Calculations on a full inhibitor layer of butanal (bound by butanal + H* → C4H9O*) on H/Si(100)-(2×1) at one H per dimer atom (surface cell area 1.18 nm², 6.8 molecules nm⁻²) with r2SCAN+rVV10 (remark: this layer may not form) yield a diameter of the widest opening once the most weakly held molecule is removed of 2.0 Å, a fraction of the surface covered by the molecules' van der Waals spheres of 1, a diameter of the widest opening of 0.0 Å and a mean height of the molecules' top atoms above the surface of 7.0 Å.
With hybrid DFT (HSE06), we obtain for the chlorine-on-oxygen substitutional defect in amorphous indium-gallium-zinc oxide (In:Ga:Zn molar ratio of 1:1:2) (at an O site with original Zn–O bonds of 1.97 and 2.07 Å and In–O bonds of 2.13 and 2.29 Å) (remark: a learned potential made the glass; not checked against measurements; one site in one model) a reaction energy of filling the O vacancy (negative if favourable) (from ½Cl2, charge 0 when empty and +1 when filled, Fermi level at the conduction band minimum) of -1.73 eV and a reaction energy of filling the O vacancy (negative if favourable) (from ½Cl2, charge +2 when empty and +1 when filled, Fermi level at the conduction band minimum) of -2.63 eV.
Calculations on gaseous SiH(OH)2 (name: hydridodihydroxosilicon) with ωB97X-D3(BJ) yield a lowest Hirshfeld spin population on one hydroxo ligand of 0.09 and a highest Hirshfeld spin population on one hydroxo ligand of 0.10.
Calculations on the gas-phase dissociative electron attachment e⁻ + Ru(OMe)2 → Ru(OMe)⁻ + OCH3 with r2SCAN-D4//ωB97X-D3(BJ) (remark: not checked against measurements; a ground state's spin is unsure) yield a thermochemical threshold energy at 0 K of 2.49 eV.
With PW6B95-D3(BJ)//ωB97X-D3(BJ), we obtain for the reactant complex of the gas-phase ligand exchange Rh(C2H4)2Cp + Al(CH3)3 → Rh(C2H4)2(CH3) + Al(CH3)2Cp (2S+1 = 1) (remark: not checked against measurements) an enthalpy at 298 K relative to the separated reactants of -51.0 kJ/mol.
With HSE06-D3(BJ)//r2SCAN+rVV10, we obtain for tricarbonyl(trimethylenemethane)ruthenium adsorbed on a full inhibitor layer of butanethiol (bound by BuSH + OH* → C4H9S* + H2O; 3.3 per nm²) on amorphous HfO2 with 6.7 OH per 100 Å² of surface (simulation cell cross-section 1.19 nm²) (remark: not checked against measurements; one patch of a glass that a learned potential made) a molecular adsorption energy (negative if bound) of -0.70 eV.
With DFT (r2SCAN), we obtain for a free-standing 1.11 nm thick (001) film of NiSi (space group Pnma) (16 atomic layers, both faces Si-terminated and cut 0.59 Å above the next Ni layer, 300 K, current along [010], by projection on atomic spheres) a share of the ballistic conductance (layer 7 from the top, Ni) of 8.1 %, a share of the ballistic conductance (layer 8 from the top, Si) of 2.0 %, a share of the ballistic conductance (layer 9 from the top, Si) of 2.0 %, a share of the ballistic conductance (layer 10 from the top, Ni) of 8.1 %, a share of the ballistic conductance (layer 11 from the top, Ni) of 8.3 % and a share of the ballistic conductance (layer 12 from the top, Si) of 2.0 %.
With rev-vdW-DF2//r2SCAN+rVV10, we obtain for the reaction [C6H17N2Si]* + CoCp(CO)2 → [C6H17N2Si]Co(C5H5)(CO)* + CO (CoCp(CO)2 = dicarbonyl(cyclopentadienyl)cobalt) at a full inhibitor layer of bis(dimethylamino)dimethylsilane (bound by SiMe2(NMe2)2 → SiC6H17N2* + ½ H2; 1.9 per nm²) on bare Ru(0001) (1.57 nm² cell) (remark: not checked against measurements) a reaction energy (from the separated reactants to the adsorbed products) of 1.23 eV and a reaction energy (from the separated reactants to the separated products) of 1.49 eV.
Calculations on gaseous WO2Cl (at 10 Pa with 100 Pa N2 as the bath gas) with unimolecular rate theory on ωB97M(2)//PBE0-D3(BJ) (remark: the same calculation in ωB97M-V missed its lab check on main-group rates) yield a log10 of an upper bound on the total one-step unimolecular decomposition rate in s⁻¹ (100 °C) of -51.3, a log10 of an upper bound on the total one-step unimolecular decomposition rate in s⁻¹ (200 °C) of -37.8, a log10 of an upper bound on the total one-step unimolecular decomposition rate in s⁻¹ (300 °C) of -29.0 and a log10 of an upper bound on the total one-step unimolecular decomposition rate in s⁻¹ (400 °C) of -22.9.
Calculations on trichloro(cyclopentadienyl)hafnium adsorbed on a full inhibitor layer of butanethiol (bound by BuSH → C4H9* + S* + ½ H2; 2.7 per nm²) on clean (110) surface of tungsten (simulation cell cross-section 1.48 nm²) with transition-state theory on rev-vdW-DF2//r2SCAN+rVV10 (remark: not checked against measurements; with estimated vibrations) yield a Arrhenius activation energy of molecular desorption (250 °C) of 0.56 eV, a log10 of the rate constant of molecular desorption in s⁻¹ (150 °C) of 11.0 and a log10 of the rate constant of molecular desorption in s⁻¹ (250 °C) of 12.3.
Calculations on the reaction [C2H3O2]* + Ru(chd)(CO)3 → [C2H3O2]Ru(chd)(CO)2* + CO (Ru(chd)(CO)3 = tricarbonyl(1,3-cyclohexadiene)ruthenium) at a full inhibitor layer of acetic acid (bound by AcOH + OH* → C2H3O2* + H2O; 3.4 per nm²), less one molecule per cell, on amorphous SiO2 with 4.1 OH per 100 Å² of surface (A = 1.45 nm², P = 10 Pa) with transition-state theory on rev-vdW-DF2//r2SCAN+rVV10 (remark: not checked against measurements; from a constrained structure, not a true saddle; one patch of a glass that a learned potential made; the slab has a lower form; with estimated vibrations) yield a log10 of the rate constant of the reaction from the adsorbed state in s⁻¹ (250 °C) of -2.1.
Calculations on wz-AlN:Ca,Zr with 16.7% Ca and 16.7% Zr as percentages of all cation sites ((0001) film, biaxial strain ε = +2%, one quasi-random cation arrangement in an Al32Ca8Zr8N48 cell) with DFT (r2SCAN) (remark: the same calculation in r2SCAN+rVV10 missed its lab check) yield an electromechanical coupling kt² of 16.2 %.
With non-spin-polarized r2SCAN+rVV10//rev-vdW-DF2, we obtain for the elementary step CHCHO* + * → HCO* + CH* on Mo(110) (remark: the same calculation in rev-vdW-DF2 missed its lab check; these minima needn't be the lowest) a forward barrier from the local minimum just before the transition state of 0.457 eV and a reverse barrier from the local minimum just after the transition state of 1.092 eV.
With detailed balance with unit sticking on r2SCAN+rVV10//rev-vdW-DF2, we obtain for NO adsorbed on Sc/Si-terminated ScSi(010) (axes c < a < b) (remark: the same calculation in rev-vdW-DF2 missed its lab check on binding energies) a log10 of the desorption rate constant in s⁻¹ (200 °C) of -20.3, a log10 of the desorption rate constant in s⁻¹ (300 °C) of -13.9 and a log10 of the desorption rate constant in s⁻¹ (400 °C) of -9.4.
Calculations on wurtzite Al0.75Sc0.25N with substitutional Ca (4.17% of cations) and substitutional O (4.17% of anions) (zero external stress, random alloy modelled by one Al34Sc12Ca2N46O2 SQS) with DFT (r2SCAN) yield a longitudinal sound speed along c at open circuit of 9.15 km/s.
With DFT (r2SCAN), we obtain for a Zn atom (bonded to 4 O; 3.96 Å from the defect) at interstitial H (charge -1; as a hydroxyl; nearest metals Zn at 2.5 Å, Zn at 2.7 Å, Zn at 2.8 Å, Ga at 2.9 Å and Ga at 3.0 Å) in amorphous gallium-zinc oxide (1:2 Ga:Zn) (remark: not checked against measurements; a learned potential made the glass; it may ionize in a larger cell; metals trap two of the electrons, and in HSE06 such forms are almost never as stable as charge +1; without the cell's charged background, about 0.2 eV higher per unit of positive charge; with the core hole its sign may differ) an initial-state Zn 1s binding-energy shift (relative to its element's mean in the defect-free film) of -0.49 eV and an initial-state Zn 1s binding-energy shift (relative to the same atom without the defect) of -0.31 eV.
Calculations on bis(ethylcyclopentadienyl)ruthenium adsorbed on a full inhibitor layer of acetic acid (bound by AcOH + OH* → C2H3O2* + H2O; 5.7 per nm²), less one molecule per cell, on native cobalt oxide, modelled as wurtzite CoO(0001) with 5.7 bridging OH/nm² (simulation cell cross-section 1.40 nm²) with r2SCAN+rVV10 (remark: not checked against measurements) yield a molecular adsorption energy (negative if bound) of -0.85 eV.
Calculations on the reaction Si-C + NH3 → Si-NH2 + H-C of one molecule with one Si-C bond in organosilicate glass (SiCOH) with CH2 as a quarter of its bridges (modelled as Si32C16O48H32) (lowest found in a search over such bonds) with r2SCAN+rVV10 (remark: this method missed its lab check on reaction energies; the glass is a bond-switching model) yield a reaction energy (from the free gas and the empty glass, negative if favourable) of -0.66 eV.
Calculations on H2O2(a) → 2 OH(a) over Cu(111) with harmonic transition-state theory on RPBE//rev-vdW-DF2 yield a log10 of the forward rate constant in s⁻¹ (200 °C) of 10.6, a log10 of the forward rate constant in s⁻¹ (300 °C) of 10.9, a log10 of the forward rate constant in s⁻¹ (400 °C) of 11.2, a log10 of the backward rate constant in s⁻¹ (300 °C, per site at unit coverages) of -11.2 and a log10 of the reaction probability per collision from the gas (300 °C) of -5.0.
Calculations on the reaction Si-C + H2 → Si-H + H-C of one molecule with one Si-C bond in a-SiCN:H with 39 at.% H (modeled as Si36N22C28H54) (single site chosen for a low-energy transition state: bond length 1.92 Å, Si under attack with 2 N and 2 C neighbors, departing C with 1 H and 3 Si neighbors and angles to the bond of 93°, 102° and 146°) with r2SCAN+rVV10 (remark: barely checked against measurements; the glass is a bond-switching model; other bonds change too; probably about 0.2 eV too low, to judge by coupled cluster on molecules) yield a transition-state energy (relative to the free gas and the empty glass) of 1.75 eV and an activation barrier (from the molecule's lowest state beside the bond) of 1.86 eV.
Calculations on a trivalent silicon center (three Si-Si back bonds) plus added hydrogen near the (001) Si/Si2N2O boundary (1.0 Å from interface 2 on the Si side) with DFT (r2SCAN) (remark: one site in one model; a lower structure may be missing; the same calculation in HSE06 missed its lab check) yield a passivation reaction energy (negative if exothermic) exchanging atoms with H2 molecules (Fermi level at mid-gap of Si) of -0.98 eV.
With scalar-relativistic ωB97M-V, we obtain for the Co + Cd system (two neutral atoms in free space) (lowest state found, referenced to the free atoms) (remark: not checked against measurements) an interaction energy (0.7 Å apart) of 595.6 eV, an interaction energy (0.8 Å apart) of 356.9 eV, an interaction energy (0.9 Å apart) of 225.2 eV, an interaction energy (1 Å apart) of 145.9 eV, an interaction energy (1.1 Å apart) of 95.26 eV and an interaction energy (1.2 Å apart) of 62.42 eV.
Calculations on a substitutional Hf impurity at the Si site in beta-Si3N4 (space group P6_3/m, #176) with DD-RSH-CAM (remark: this charge state isn't settled) yield a distance from the Hf atom to its nearest neighbour, N (charge -2) of 2.00 Å, a displacement of the Hf atom from the lattice site (charge -2) of 0.31 Å, a distance from the Hf atom to its nearest neighbour, N (charge -4) of 1.92 Å and a displacement of the Hf atom from the lattice site (charge -4) of 0.58 Å.
With CCSD(T)//ωB97X-D3(BJ), we obtain for the reaction SiO(OH)2(g) → SiO(OH)(g) + OH(g) (remark: not checked against measurements) a bond dissociation energy at 0 K of 5.44 eV.
Calculations on the SH⁺ + Ge + 2e⁻ fragmentation channel of gas-phase Ge(SH) under electron ionization with CCSD(T)//ωB97X-D3(BJ) (remark: not checked against measurements; an atom's spin-orbit lowering may be too small) yield a thermochemical threshold energy at 0 K of 13.61 eV.
Calculations on the reaction CCHC* → CHC* + C* on Ni(111) with optB88-vdW//rev-vdW-DF2 (remark: not checked against measurements) yield a reaction energy (each species adsorbed separately) of 0.25 eV.
Calculations on the dissociation of adsorbed CH2NH2 to adsorbed CH2 and NH2 on Si-terminated HfSi(210) (lattice constants b < c < a) with rev-vdW-DF2 (remark: not checked against measurements) yield a reaction energy (each species adsorbed separately) of -0.77 eV.
Calculations on the aqueous cleavage of the Si-O bond of Si(OH)3-OC2H5 (a cluster model of deposited SiO2) by F⁻ (plus 3 explicit H2O, etchant conc. 1 M, proceeding associatively) with LC-ωPBE-D3(BJ)/SMD//B3LYP-D4 (remark: this method missed its lab check) yield a Gibbs energy of the reactant complex relative to the separated reactants (25 °C) of 18.2 kJ/mol, a Gibbs energy of the first transition state relative to the separated reactants (Si-F forms, 25 °C) of 49.8 kJ/mol, a Gibbs energy of the intermediate relative to the separated reactants (adduct, 25 °C) of 32.8 kJ/mol, a Gibbs energy of the second transition state relative to the separated reactants (Si-O breaks and 2 H transfers, 25 °C) of 82.8 kJ/mol and a Gibbs energy of the product complex relative to the separated reactants (25 °C) of 34.7 kJ/mol.
With ωB97X-D3(BJ), we obtain for gaseous Ta(OH)4⁻ (singlet, anion of: tetrahydroxotantalum) a Hirshfeld charge on the Ta atom of 0.17 e and a Hirshfeld charge on each hydroxo ligand of -0.29 e.
With HSE06 on r2SCAN geometries, we obtain for an H atom (of a hydroxyl; nearest O at 1.020 and 1.53 Å; its O has Zn at 2.00 Å (which has 4 O), In at 2.17 Å (6 O), In at 2.24 Å (6 O)) at interstitial H (charge +1; as a hydroxyl; nearest metals Zn at 2.3 Å, Zn at 2.4 Å, In at 2.4 Å, Zn at 2.4 Å and In at 2.8 Å) in amorphous indium-zinc oxide (1:2 In:Zn) (remark: such values missed their lab check, which had only other elements; a learned potential made the glass) a quadrupole coupling C_Q of ²H of 0.147 MHz and a field-gradient asymmetry η of 0.05.
Calculations on rutile TiO2 codoped with 1 Mg_Ti and 2 F_O per 16 f.u. (most stable configuration found, fully relaxed, C2/m symmetry, ideal rutile axes, a ≤ b) with DFT (LDA) (remark: not checked against measurements; functionals disagree on whether it's polar; the soft mode is very sensitive to the pseudopotentials; undoped rutile TiO2 comes out much too soft; includes local shifts around the defects) yield an ionic polarization from formal charges of 0.0 μC/cm².
With PBE0-D3(BJ)//ωB97X-D3(BJ), we obtain for the reaction GeH3(CF3)(g) → GeH3(g) + CF3(g) (remark: not checked against measurements) a bond dissociation energy at 0 K of 3.11 eV.